Simulation summary

At the r2SCAN level, tetragonal magnesium cadmium arsenide (Mg$_2$CdAs$_2$) in I4$_1$/acd shows a volume per atom of 24 Å³ per atom.
According to DD-r2SCANH with spin-orbit coupling, tetragonal LiHgAsS$_4$ in I$\bar{4}$ has a difference between the lowest direct and fundamental band gaps (E$_{dir}$ − E$_g$) in DD-r2SCANH of 0.02 eV.
At the r2SCAN level, orthorhombic Ir$_2$SnSb$_4$Te in Pnnm shows a net magnetization of 0.0 μB/atom.
At the r2SCAN, quasi-harmonic to first order level, ZnO in P42/mnm shows a mean linear thermal expansion coefficient at 300 K from r2SCAN of 3.3 ppm/°C, an average linear thermal expansion coefficient from 300 to 1000 K calculated with r2SCAN of 4.8 ppm/°C, a Grüneisen γ (300 K, r²SCAN) of 0.49 and an isochoric temperature derivative of pressure at 300 K from r2SCAN of 1.31 MPa/K. When ZnO (P63mc) is measured, the linear thermal expansion coefficient is 3 10⁻⁶/K (ceramic, 298 K, 0.5% porosity) and the Grüneisen parameter is 0.66 (298 K).
According to PBEsol, Sr2LaBiAlO4 in P4/nmm has a B$_0$ of 82 GPa.
At the PBEsol level, trigonal magnesium zirconium hydride (MgZr$_2$H$_6$) in P$\bar{3}$m1 shows a calculated density of 4.43 g/cc, a formation energy with respect to competing phases of 27 meV/atom and a total DOS at the Fermi energy of 0.15 per eV per atom.
According to r2SCAN, orthorhombic TaON in Pca2$_1$ has a net magnetization of 0.0 μB/atom.
At the r2SCAN level, orthorhombic TlSbO$_2$ in Pbcm shows a calculated density of 7.03 g/cc, a formation energy with respect to competing phases of -27 meV/atom and an atomisation energy per atom of 3.78 eV/atom.